Simulation summary

| crystal | space group | system | method | remark | result | experiment |
|---|---|---|---|---|---|---|
| Au3Pd8 | - | (100)-oriented film, about 8 Å thick ({510} on the underlying cubic axes), with Pt for the outermost Pd | DFT-r2SCAN | - | average DOS within approximately ±0.2 eV of the Fermi level 1.334 states/eV per atom | - |
| Hf4IrAs | P4/mcc | - | DFT-PBEsol | - | average DOS within approximately ±0.4 eV of the Fermi level 0.829 states/eV per atom | - |
| Cu2GeSe2Te | Imm2 | (100) surface, 8.1 Å film | DFT-r2SCAN | - | surface energy σ 0.35 J/m2 | - |
| cubic InCuPtMg(110) | F-43m | 6.7 Å film | r2SCAN+SOC | - | average DOS within approximately ±0.2 eV of the Fermi level 0.410 states/eV per atom | - |
| hexagonal Zn4Ni3 | P63/m | aluminum-on-zinc substitution (next to 9 Ni and 3 Zn), 1 in 16 | SG4 | - | average DOS within approximately ±0.4 eV of the Fermi level 0.516 states/eV per atom | - |
| orthorhombic ordered Hf0.5Ti0.5O2 | Pnc2 | neutral antisite titanium on the hafnium sublattice, 24-atom cell | DFT-PBEsol | - | calculated maximum bandgap in the neighbourhood of the Fermi energy 2.838 eV; calculated HOMO-LUMO energy gap ΔE_HL 2.838 eV | Hf0.5Ti0.5O2 (orthorhombic, Pbcn): optical gap = 3.42 eV (film, annealed, indirect allowed transition, XPS Hf:Ti 0.38:0.62, optical absorption) |
| trigonal Ti4HfSe8Te2 | P-3m1 | neutral native titanium interstitial, 45-atom cell, from the pure elements | rVV10 | doubtful | defect formation energy -0.80 eV | - |
| In6GaBi2 | - | (001) film, about 8 Å thick (on the ordered crystal's own axes), with Mg for the outermost In | DFT-r2SCAN | - | average DOS within approximately ±0.2 eV of the Fermi level 0.440 states/eV per atom | - |
| hexagonal Ni3Ta | P63/mmc | vanadium-on-tantalum substitution, 1 in 6 | DFT-r2SCAN | - | average DOS within approximately ±0.4 eV of the Fermi level 0.568 states/eV per atom | - |
| orthorhombic Cu4Hf3Si4 | Immm | - | SOGGA11 | - | average DOS within approximately ±0.4 eV of the Fermi level 0.392 states/eV per atom | - |
| trigonal Zn2HgS2Te | P3m1 | selenium-on-sulfur substitution (site 2 of 4), 6.25% Se | r2SCANh+SOC | doubtful: the cells may differ in a second way, such as a distortion that only some of them made, so their differences needn't come from the stated change | calculated maximum bandgap in the neighbourhood of the Fermi energy 0.305 eV; calculated HOMO-LUMO energy gap ΔE_HL 0.305 eV | - |
| cubic InZnLaMg(110) | F-43m | 12.8 Å film | DFT-PBEsol | - | work function Φ 3.77 eV | - |